Boltzmann equation in the hybrid HSE06, with Ge's mass set to 58.7 predicts that monoclinic CaCo2GeO6 (C2/m) (temperature: 300, mass of: Ge, mass: 58.7) has a HSE06 Boltzmann-transport mean phonon thermal conductivity at 300 K with mass substitution on one element of 23.27 W/(m K), a largest eigenvalue of the κ_l tensor at 300 K (Peierls–Boltzmann equation, HSE06, mass of one species rescaled) of 31.93 W/(m K), a HSE06 Boltzmann-transport lattice thermal conductivity κ_l along the poorest-conducting direction at 300 K after mass substitution on one element of 7.13 W/(m K), a HSE06 BTE anisotropy factor of κ_lat (max/min over directions) at T = 300 K with the mass of one atomic species changed of 4.48, a HSE06-BTE mean phonon thermal conductivity κ_ph at 300 K with no isotope disorder and the mass of one element substituted of 23.94 W/(m K) and a HSE06-BTE average phonon linewidth normalized by frequency at 300 K with mass substitution on one element of 0.70 %. the Boltzmann equation for a metal (r²SCAN, scaled by Ziman's formula, with PBEsol's spin-orbit correction) gives rhombohedral Hf6O (R-3) a phonon-limited resistivity at 77 K from the Ziman formula (r2SCAN, including any spin-orbit correction) of 11.55 μΩ-cm. Boltzmann equation in r²SCAN+rVV10, with S's mass set to 184 gives hexagonal W3Si4O8S6 (P-62m) (temperature: 300, mass of: S, mass: 184.0) an orientation-averaged phonon thermal conductivity at 300 K from the Boltzmann transport equation using r²SCAN and a modified mass for one element of 33.82 W/(m K), a direction-averaged κ_L at 300 K without isotope scattering (r2SCAN phonon BTE, modified atomic mass for one element) of 34.43 W/(m K), an average phonon linewidth-to-frequency ratio at 300 K from the r2SCAN Boltzmann transport equation with the mass of one element modified of 1.08 %, a wave-like tunneling fraction of the lattice thermal conductivity at 300 K from the Boltzmann transport equation in r2SCAN with the mass of one element altered of 2.07 %, a r2SCAN BTE 4ph share of heat-carrying phonon scattering at T = 300 K with mass substitution on one element of 4.2 % and a mean free path above which phonons carry half of the heat at 300 K (Boltzmann transport equation, r²SCAN, altered mass for one element) of 138.7 nm. r2SCAN gives layered LiRhO2 (R-3m) a formation energy of -1.4 eV atom⁻¹. r²SCAN+DMFT at 600 K with U = 3.9 eV and no U on the anions gives trigonal Ta2V4O9 (P-3c1) (u: 3.9, double counting: following, bands: r2scan, kelvin: 600, wavelength: 633) a calculated paramagnetic-state gap in the dynamical mean-field theory calculation of optical properties of 1.3 eV, a reflectivity at 633 nm (DMFT) of 22 %, an α(633 nm) from DMFT of 10.4 per μm, a DMFT absorption onset (α = 5 μm⁻¹) in the insulating state of 1.6 eV and a DMFT solar absorptance of an insulating film 200 nm thick of 57 %. HSEsol gives rhombohedral KNa11Al4F24 (R3) a calculated bandgap energy of 9.1 eV. PBEsol gives cubic Ti7WN8 (Fm-3m) a calculated density of 7.00 g/cm³, a formation energy with respect to competing phases of 36 meV per atom and a N(E_F) of 0.41 per eV per atom. Boltzmann equation in the hybrid HSE06 gives orthorhombic SrV2O5 (Pmmn) a coherence fraction κ_C/κ_L at 300 K (HSE06, BTE) of 4.18 % and a HSE06 average phonon linewidth-to-frequency ratio at 300 K of 1.7 %. r2SCAN predicts that cubic Zn6Sn5Sb12 (I-43m) has a volume of 35 Å3/atom. r²SCAN, from the optical spectrum predicts that orthorhombic C19H52Br (Pmm2) has an intraband plasma energy ħω_p of 1.99 eV. r2SCAN predicts that cubic Ag (I-43d) has a formation energy of 0.0 eV atom⁻¹. r2SCAN predicts that a (321)-oriented tetragonal Co2B surface (I4/mcm) has a surface energy of 2.8 J m-2. derived from AMSET without the carriers' screening of phonons (r²SCAN's bands fitted to HSE06's, with spin-orbit coupling), and from the phonons' Boltzmann equation (r²SCAN+rVV10) gives AuAlSiTe4 (I-4) (temperature: 300) a maximum p-type thermoelectric figure of merit at 600 K (κ_L scaled from 300 K) of 0.7. HSEsol gives Mg3Te2Se (Cc) a calculated bandgap energy of 3.1 eV. r2SCAN gives AlGeO3 (P-31m) a net magnetization of 0.0 μB per atom. r2SCAN gives RuPdAl2 (P4/mmm) a calculated density of 8.02 g/cm³, a formation energy with respect to competing phases of -6 meV per atom, a cohesive energy (E_coh) of 5.29 eV atom⁻¹ and a N(E_F) of 0.18 per eV per atom. r²SCAN+rVV10 gives cubic LiTaOsSn (F-43m) a net magnetization of 0.0 μB per atom. r2SCAN gives a (11-22)-oriented hexagonal MgNi3Rh3P4 surface (P-6m2) (treated as non-magnetic) a surface energy of 1.3 J m-2. strained cells' stresses (r²SCAN) gives corundum-type Ga2O3 (temperature: 300, bands: hse06, carriers: electrons, doping: 19) a longitudinal modulus used as AMSET input of 373 GPa. r2SCAN gives tetragonal Nb2Ge (I4/mcm) a net magnetization of 0.0 μB per atom. r²SCAN+rVV10 gives Cs4Cd2GeSiTe8 (P-42m) a calculated density of 5.18 g/cm³, a formation energy with respect to competing phases of 5 meV per atom and a cohesive energy (E_coh) of 2.93 eV atom⁻¹. r²SCAN+rVV10 predicts that the (0001) surface of BaTe2 (P63/mmc) has a surface energy of 0.1 J m-2. r²SCAN with the gap of HSE06, with independent particles predicts that tetragonal ZnMnSe2 (I-42d) has a thin-film extinction coefficient (k) at λ = 193 nm of 1.32 and an index of refraction of the film at 193 nm of 2.17. r2SCAN predicts that hexagonal RaGeO3 (P63/mmc) has a bulk elastic modulus of 90 GPa. r²SCAN+U gives triclinic Li15Cu9Ti8Ge4O36 (P-1) (remark: without LO-TO splitting) a top zone-centre optical mode of 763 cm⁻¹. r2SCAN gives Cu9Al3Ge (P63/m) a shear modulus G of 62 GPa and a Young's modulus of 162 GPa. r²SCAN, quasi-harmonic to first order predicts that triclinic Y5Th3B20 (P1) has an α_V/3 at 300 K (r2SCAN) of 5.8 ppm/°C, a r²SCAN mean coefficient of linear thermal expansion (CLTE) between 300 and 1000 K of 7.6 ppm/°C, a r2SCAN Grüneisen parameter γ at 300 K of 1.10 and a constant-volume thermal pressure coefficient at 300 K from the r2SCAN functional of 2.33 MPa/K. r²SCAN+rVV10 predicts that the (001) surface of InSbTe3 (Pnma) has a surface energy of 0.1 J m-2. Boltzmann equation in PBEsol gives trigonal MgZn2As2 (P-3m1) (temperature: 300) a PBEsol-BTE ⟨κ_lat⟩ at 300 K of 2.64 W/(m K), a lattice thermal conductivity along the least conductive direction at 300 K (BTE, PBEsol) of 2.02 W/(m K), a max/min anisotropy ratio of κ_lat at 300 K from Boltzmann transport calculations using the PBEsol functional of 1.46, a mean frequency-normalised phonon broadening at 300 K from Boltzmann transport with the PBEsol functional of 5.89 % and a coherence fraction κ_C/κ_L at 300 K (PBEsol, BTE) of 11.15 %. DD-r²SCANH gives tetragonal MnAlSi (I4mm) an excess of the smallest direct bandgap over the fundamental bandgap at the DD-r2SCANH level of 0.27 eV. r²SCANh gives rhombohedral Li2HfMoO6 (R3) a formation energy of -2.7 eV atom⁻¹. r2SCAN gives a (170)-oriented orthorhombic CaRhIn2 surface (Cmcm) a surface energy of 0.9 J m-2.